First-principles data

VTe<sub>3</sub> [#63], pressure: 0.5 GPa / r2SCAN+D3(BJ) / length of lattice vector a: 3.523 Å / unit-cell parameter b: 13.09 Å / c-axis lattice parameter: 8.430 Å / density ρ: 7.411 g/cm^3 / average nearest-neighbor distance: 2.726 Å / shortest V–neighbor distance in the first coordination shell: 2.678 Å
GaAlNa<sub>2</sub>Te<sub>4</sub> [#7] / r2SCAN / V/N: 34 Å3/atom
Ge<sub>7</sub>C [#215], under biaxial strain of +0.8% in the (111) plane / r2SCAN / length of lattice vector a: 5.432 Å / density ρ: 5.394 g/cm^3 / average nearest-neighbor distance: 2.238 Å / shortest Ge–neighbor distance in the first coordination shell: 2.116 Å / maximum first-shell Ge–neighbour separation r<sub>max</sub>: 2.441 Å / strain perpendicular to the (111) plane: -0.323 %
Sr2YSbO6 [P21/c], at 8 GPa / PBEsol / V/N: 13 Å3/atom
Pb<sub>4</sub>SSe<sub>2</sub>Te [#121] / PET-OMat-S (machine-learned potential) (remark: without LO-TO splitting) / top zone-centre optical mode: 160 1/cm
ordered Rb<sub>0.8</sub>Na<sub>0.2</sub>H [#166] / PBEsol+D3 (remark: doubtful: it includes the strain energy of another functional's geometry) / formation energy per atom: -0.3 eV per atom
CrKF<sub>2</sub>Cl<sub>2</sub> [#123], at the lattice parameters of KTiF<sub>2</sub>Cl<sub>2</sub> / HSE06 / total magnetic moment per atom: 0.5 Bohr magnetons per atom
Er2Pt2In [P4/mbm] / SevenNet-0 (machine-learned potential) (remark: without LO-TO splitting) / top zone-centre optical mode: 130 1/cm
Cu<sub>3</sub>MoS<sub>4</sub> [#215] / r2SCAN / DOS near E<sub>F</sub> (about ±0.2 eV): 0.518 states/eV per atom / spin polarization P close to the Fermi level: 99.30 % / isotropic shear modulus μ (Hill approximation): 18.73 GPa / aggregate Young's modulus Y (VRH): 48.88 GPa / second-order elastic constant C<sub>11</sub>: 66.48 GPa / second-order elastic constant C<sub>12</sub>: 29.34 GPa
Nb2S3Te, sheet, +1.6% uniaxial strain along a shortest lattice vector / mBEEF / DOS near E<sub>F</sub> (about ±0.2 eV): 0.693 states/eV per atom / E<sub>strain</sub>: 1.748 meV per atom / uniaxial stress as force per unit width (positive for tension): 1.232 N/m
Re<sub>3</sub>P [#82] / HSE06 / DOS near E<sub>F</sub> (about ±0.4 eV): 0.529 states/eV per atom
ZrCdN<sub>2</sub> [#156], at the lattice parameters of ZnZrN<sub>2</sub> / HSE06 / calculated E<sub>gap</sub>: 3.2 eV
Al<sub>4</sub>CN<sub>2</sub>Se [#121] / r2SCAN / V/N: 13 Å3/atom
AuCs<sub>4</sub>I<sub>2</sub>Cl [#2] / PBEsol (remark: doubtful) / conduction-band effective mass: 0.66 mₑ
CuPtBa<sub>2</sub> [#160] / MS1 / calculated E<sub>gap</sub>: 0.0 eV
HgFeCd<sub>2</sub>Te<sub>4</sub> [#25] / MACE-MPA-0 (machine-learned potential) / V/N: 35 Å3/atom